Simulation summary

At the GGA-PBEsol level, tetragonal CaO₃Sn (P4/mbm, tetragonal) shows an effective mass of electrons of 0.28 m_0.

According to GGA-PBEsol, orthorhombic Fe₃MnNiPt₃ (Pmm2, orthorhombic) has a lattice constant a of 2.679 Å, a b of 3.660 Å, a length of lattice vector c of 10.61 Å, a mass density of 13.84 g cm⁻³ and an average distance from each atom to its closest neighbor of 2.574 Å.